{"compound": "gallium aluminum phosphide (GaAl₂P₃)", "space_group": "C222₁", "method": "DFT-PBE", "remark": "doubtful: it includes the strain energy of another functional's geometry", "total-energy difference E − E(ordered C222) [meV atom⁻¹]": 0.164}